SevenNet-0 (machine-learned potential) run on tetragonal NbZrSi2O8 [I-4m2, No. 119] finished: VRH shear modulus G = 75.89 GPa, Hill Young's modulus E_H = 200.7 GPa, C11 = 318.4 GPa, C12 = 69.64 GPa, C13 = 140.4 GPa, C33 = 385.3 GPa
GGA-PBE run on Mg2ZnO3 [P-3m1], -1.2% uniaxial strain along [0001] finished: average lateral strain = 0.246 %